First-principles data

With r²SCAN, we obtain for an AlAg2BS4(102) slab (I-4) (outermost layer S, subsurface Ag2AlBS, from the bulk band edges) an ionization potential (IP) of 6.1 eV.
Calculations on the (001) surface of Sr2P2O7 (Pnma) (ending in O (out of 3 O) over P, O, 2 O (out of 3 O) and Sr, from the bulk band edges) with r²SCAN yield an ionization potential (IP) of 8.7 eV.